Calculations on breakdown of Mo(CH<sub>2</sub>CHCHCH<sub>2</sub>)(CH<sub>2</sub>CHCHCH) already adsorbed on molybdenum (110) into Mo(CH<sub>2</sub>CHCHCH<sub>2</sub>)* and CH<sub>2</sub>CHCHCH* with harmonic transition-state theory on r²SCAN+rVV10//rev-vdW-DF2 (remark: the same calculation in rev-vdW-DF2 missed its lab check on barriers) yield a log10 of the forward rate constant in s⁻¹ (200 °C) of 3.7, a log10 of the forward rate constant in s⁻¹ (300 °C) of 5.2, a log10 of the forward rate constant in s⁻¹ (400 °C) of 6.2 and a log10 of the backward rate constant in s⁻¹ (300 °C, per site at unit coverages) of 3.6.

With harmonic transition-state theory on optB88-vdW//rev-vdW-DF2, we obtain for Ru(CH<sub>3</sub>C(CH)C(CH<sub>2</sub>)CH<sub>3</sub>)(CO)<sub>3</sub>* → Ru(CO)<sub>3</sub>* + CH<sub>3</sub>C(CH)C(CH<sub>2</sub>)CH<sub>3</sub>* on Ru(10-15) (remark: the same calculation in rev-vdW-DF2 missed its lab check on barriers) a log10 of the forward rate constant in s⁻¹ (200 °C) of 8.1, a log10 of the forward rate constant in s⁻¹ (300 °C) of 8.9, a log10 of the forward rate constant in s⁻¹ (400 °C) of 9.5 and a log10 of the backward rate constant in s⁻¹ (300 °C, per site at unit coverages) of 8.3.